compound; case; theory; remark; core-level P 2p binding-energy shift (relative to the perfect crystal) [eV]
cubic GaP; Te replacing P (TeP), charge +1, atom: P with 4 Ga at 2.33 to 2.37 Å, 3.9 Å from the defect; HSE06 ΔSCF on r²SCAN geometries; "such values missed their lab check, which had only other elements; one k-point can split like atoms by about 0.3 eV"; 0.34